DFT results

Formula  Symmetry  Case  Method  Remark  Result
TaSr2N3  C2/c  Ta_i defect  r²SCAN with HSE06 band edges  -  transition level ε(+1/0) measured from the VBM 2.39 eV; transition level ε(+1/0) measured down from the CBM 1.12 eV; transition level ε(0/−1) measured from the VBM 2.68 eV; transition level ε(0/−1) measured down from the CBM 0.83 eV
ordered Ga0.25Al0.75N  Pm  N_Ga defect  HSE  -  transition level ε(+2/+1) measured from the VBM 1.16 eV; transition level ε(+2/+1) measured down from the CBM 3.77 eV; transition level ε(+1/0) measured from the VBM 2.29 eV; transition level ε(+1/0) measured down from the CBM 2.64 eV; transition level ε(0/−1) measured from the VBM 2.63 eV; transition level ε(0/−1) measured down from the CBM 2.30 eV
Y2CaS4  Pnma  F_S defect, site 4c at 0.03 0.25 0.88  r²SCAN with HSE06 band edges  further charges may be stable  transition level ε(+1/0) measured from the VBM 2.43 eV; transition level ε(+1/0) measured down from the CBM 0.03 eV
cristobalite-like germanium diselenide  I-42d  Al_Ge defect  DD-RSH-CAM  further charges may be stable  transition level ε(+1/−1) measured from the VBM 0.57 eV; transition level ε(+1/−1) measured down from the CBM 2.43 eV
α-quartz silica  -  Mg_Si–Al_Si center  r²SCAN  the host may rearrange around Al_Si–Mg_Si(+1); the host may rearrange around Al_Si–Mg_Si(0)  transition level ε(+1/0) measured from the VBM 0.32 eV
cubic magnesium stannide  -  Sb_Sn defect  r²SCAN with HSE06 band edges  -  transition level ε(+1/0) measured from the VBM 0.19 eV; transition level ε(+1/0) measured down from the CBM 0.01 eV
T2-MgAl2C2  P-3m1  V on Mg's site  r²SCAN with HSE06 band edges  -  transition level ε(+2/+1) measured from the VBM 0.12 eV; transition level ε(+2/+1) measured down from the CBM 2.38 eV; transition level ε(+1/0) measured from the VBM 0.65 eV; transition level ε(+1/0) measured down from the CBM 1.84 eV
α-BaZn2As2  Pnma  La on Ba's site  HSE  further charges may be stable  transition level ε(+1/0) measured from the VBM 0.78 eV; transition level ε(+1/0) measured down from the CBM 0.00 eV
AlMg2AgTe4  I-42m  Mg-site vanadium  r²SCAN+rVV10 with HSE06 band edges  further charges may be stable  transition level ε(+1/0) measured from the VBM 1.00 eV; transition level ε(+1/0) measured down from the CBM 1.68 eV; transition level ε(0/−1) measured from the VBM 2.51 eV; transition level ε(0/−1) measured down from the CBM 0.16 eV
Zn2SrSb2  P-3m1  Zn_i defect  HSE  further charges may be stable  transition level ε(+1/0) measured from the VBM 0.24 eV; transition level ε(+1/0) measured down from the CBM 0.13 eV
CaTa2O21P6  C2/m  v_Ca defect  HSE  further charges may be stable  transition level ε(+3/+2) measured from the VBM 1.19 eV; transition level ε(+3/+2) measured down from the CBM 3.63 eV; transition level ε(+2/+1) measured from the VBM 1.37 eV; transition level ε(+2/+1) measured down from the CBM 3.45 eV; transition level ε(+1/0) measured from the VBM 1.53 eV; transition level ε(+1/0) measured down from the CBM 3.29 eV
MgGeN2 (magnesium germanium nitride)  I-42d  H_i defect  HSE  -  transition level ε(+1/−1) measured from the VBM 3.19 eV; transition level ε(+1/−1) measured down from the CBM 0.77 eV
Cu2BaO2  I4_1/amd  O_i defect  HSE  further charges may be stable  transition level ε(0/−1) measured from the VBM 0.82 eV; transition level ε(0/−1) measured down from the CBM 1.76 eV; transition level ε(−1/−2) measured from the VBM 2.07 eV; transition level ε(−1/−2) measured down from the CBM 0.51 eV
diamond-cubic germanium  Fd-3m  F_i–Sn_Ge center  HSE  -  transition level ε(+1/−1) measured from the VBM 0.06 eV; transition level ε(+1/−1) measured down from the CBM 0.68 eV
Bi3GaS6  Cmc21  Ga vacancy  HSE  further charges may be stable  transition level ε(+3/+1) measured from the VBM 1.08 eV; transition level ε(+3/+1) measured down from the CBM 1.06 eV; transition level ε(+1/−1) measured from the VBM 1.18 eV; transition level ε(+1/−1) measured down from the CBM 0.96 eV; transition level ε(−1/−3) measured from the VBM 1.37 eV; transition level ε(−1/−3) measured down from the CBM 0.77 eV
Zn2MgN2  P-3m1  H_i defect  DD-RSH-CAM  -  transition level ε(+1/0) measured from the VBM 1.62 eV; transition level ε(+1/0) measured down from the CBM 0.00 eV
monoclinic HfO2  P21/c  F on O's site next to S on O's site  r²SCAN  F_O–S_O(+5) may not be converged; a level of F_O–S_O may be missing  transition level ε(+5/+3) measured from the VBM 0.44 eV
wurtzite GaN  P63mc  Be on Ga's site next to Cd on Ga's site  r²SCAN  -  transition level ε(−1/−2) measured from the VBM 0.80 eV
ScSbSe3  R3m  Mg_Sc defect  HSE  -  transition level ε(0/−1) measured from the VBM 0.01 eV; transition level ε(0/−1) measured down from the CBM 1.23 eV
BiO(IO3) (bismuth oxyiodate)  Pca2_1  S_O defect, site 4a at 0.15 0.7 0.23  r²SCAN+rVV10 with HSE06 band edges  further charges may be stable  transition level ε(+2/0) measured from the VBM 1.94 eV; transition level ε(+2/0) measured down from the CBM 1.61 eV
Bi25GaO39  P1  Ni on Ga's site  HSE  -  transition level ε(+2/+1) measured from the VBM 0.26 eV; transition level ε(+2/+1) measured down from the CBM 3.16 eV; transition level ε(+1/0) measured from the VBM 0.33 eV; transition level ε(+1/0) measured down from the CBM 3.10 eV; transition level ε(0/−1) measured from the VBM 1.56 eV; transition level ε(0/−1) measured down from the CBM 1.87 eV
ordered Mg0.5Zn0.5S  P-4m2  Eu_Zn defect  HSE  -  transition level ε(+1/0) measured from the VBM 0.91 eV; transition level ε(+1/0) measured down from the CBM 2.90 eV
Cu2HgSiTe3Se  Cm  N on Te's site, site 4b at 0.13 0.23 0.76  HSE  -  transition level ε(0/−1) measured from the VBM 0.02 eV; transition level ε(0/−1) measured down from the CBM 0.68 eV
MgAl2O4  Cmcm  Al vacancy  r²SCAN with HSE06 band edges  -  transition level ε(−2/−3) measured from the VBM 2.94 eV; transition level ε(−2/−3) measured down from the CBM 4.18 eV